Q: What does PBE-D4 give for zirconium in a silica zeolite of merlinoite topology with 0 germanium atoms?
A: The binding of H2O is 80.6 kJ/mol, the binding of CH3CN is 97.6 kJ/mol, the density is 1.84 g/cm³ and the largest sphere that passes is 2.5 Å.